Simulation summary

DFT (PBEsol) run on SnReTe4 (C2/m) finished: near-Fermi-level density of states (DOS, window half-width ≈ 0.2 eV) = 0.666 states/eV per atom, spin polarization near EF = -0.56 %, highest spin magnetic moment among all atomic sites = 0.970 μ_B
MACE-MPA-0+D3(BJ) (machine-learned potential) run on Sb4O2S2TeSe (P-1), P-1 order with 67% unlike pairs finished: heat of formation = -0.7 eV/atom